DFT results

Within ωB97M-V/SMD//B3LYP-D4, the second transition state in the aqueous cleavage of the Si-As bond of SiH2(OH)-AsH2 (a cluster model of arsenic-doped silicon) by water (helped by H3PO4) (3 further explicit waters, etchant at 1 mol/L, direct path with no adduct; at this point: Si-O forms, Si-As breaks and H transfer) is found to have a bond order (Wiberg) of the Si–As linkage to the departing fragment of 0.77, a charge of the central Si in Knizia's intrinsic atomic orbital scheme of 1.07 e, a q_IAO(leaving As) of 0.45 e and a Si-O Wiberg bond order (forming bond) of 0.04.